Calculated properties

| formula | case | theory | remark | separation between the La under attack and the departing O [Å] | La(attacked)–H(attacking, from the molecule) distance [Å] | distance of the transferred hydrogen from the incoming molecule's attacking hydrogen [Å] | O(leaving)–H(transferred) distance [Å] |
|---|---|---|---|---|---|---|---|
| LaAlO3 (amorphous) | reaction La-O + H2 → La-H + H-O of one molecule with one La-O bond, one representative bond (d = 2.68 Å), attacked La with 6 O neighbours, leaving O with 1 Al and 3 La neighbours at 92°, 100°, 141° to the bond, pre-reaction complex | r²SCAN+rVV10 | a learned potential made the glass; other bonds change too | 2.63 | 2.58 | 0.75 | 3.30 |